DFT results

Task: estimate the DFT (PBE) result for B4 MgO.
Answer: computed minimum direct energy gap 3.501 eV
Measurements on MgO (rocksalt, Fm-3m) find a band gap of 7.67 eV (direct).